## tetragonal AlMg<sub>6</sub>Sn in P4/mmm, No. 123
PBEsol results
V/N: 21.3 Å3/atom

## rhombohedral vanadium(II) oxide in R-3m, No. 166
TPSS results
N(E) within ~0.2 eV of E<sub>F</sub>: 0.700 states/eV per atom
average electron speed at the Fermi level: 4.582 10⁵ m/s

## tetragonal Cu<sub>2</sub>RhTi in P4/mmm, No. 123
PBEsol results
N(E) within ~0.2 eV of E<sub>F</sub>: 0.977 states/eV per atom
average electron speed at the Fermi level: 2.261 10⁵ m/s
polycrystalline shear modulus in the Voigt-Reuss-Hill approximation: 53.02 GPa
E<sub>VRH</sub>: 145.6 GPa
C<sub>11</sub>: 252.5 GPa
C<sub>12</sub>: 165.0 GPa

## Ag2Al2S3Te in C2
MACE-MPA-0 (machine-learned potential) results
V/N: 24.0 Å3/atom

## K2LiSb in F-43m
vdW-DF-cx results
electron band mass: 0.14 m_e

## cubic Al<sub>3</sub>Rh in Pm-3n, No. 223
PET-OMat-S (machine-learned potential) results
V/N: 14.8 Å3/atom

## trigonal Li<sub>3</sub>Lu<sub>2</sub>ScTe<sub>6</sub> in P-31m, No. 162
r2SCAN results
V/N: 27.2 Å3/atom

## orthorhombic CoGePtSi in Pmc2<sub>1</sub>, No. 26
MACE-MPA-0 (machine-learned potential) results
polycrystalline shear modulus in the Voigt-Reuss-Hill approximation: 75.57 GPa
E<sub>VRH</sub>: 198.2 GPa
Poisson's ratio (Hill): 0.311
longitudinal acoustic velocity (polycrystalline average): 5.152 km/s
v<sub>t</sub> (polycrystal): 2.697 km/s
Debye temperature (elastic): 371.1 K